{"compound": "YAlN2", "space_group": "P-6m2", "method": "GW (G0W0 from PBE)", "theoretical bandgap energy [eV]": 1.02}
{"compound": "Zn6STe5", "space_group": "Cm", "system": "(010) biaxial strain, ε = +2%", "method": "HSE06@PBE", "theoretical bandgap energy [eV]": 1.36}
{"compound": "Pb3Ti2SnO9", "space_group": "P4/mmm", "system": "under 3 GPa", "method": "DFT-r2SCAN", "average volume per atom [Å^3/atom]": 12.5}
{"compound": "Cd4SeTe3", "space_group": "P-4m2", "method": "DFT-r2SCAN", "hole eff. mass (directional harmonic avg.) [m0]": 0.217, "Hill-averaged shear modulus GH [GPa]": 14.36, "Hill Young's modulus EH [GPa]": 38.75, "elastic stiffness coefficient c11 [GPa]": 66.99, "elastic stiffness coefficient c12 [GPa]": 25.53}